First-principles data

We ran ωB97X-D3(BJ) on the gas-phase ligand exchange Co(acac)2 + SiH(CH3)3 → CoH(acac) + Si(CH3)3(OC(CH3)(CHC(CH3)(O))) (acac: acetylacetonate) and found that its length of the new cobalt–hydrogen bond in the first reaction product is 1.58 Å, its Co–H Mayer bond order in the first product (new bond) is 0.98, its Hirshfeld partial charge on the Co atom of the first product is 0.37 e, its r_Si–O (new bond in product 2) is 1.68 Å, its Mayer's bond order for the new silicon-oxygen bond in the second-listed product is 1.01 and its Hirshfeld atomic charge of Si in the second reaction product is 0.45 e.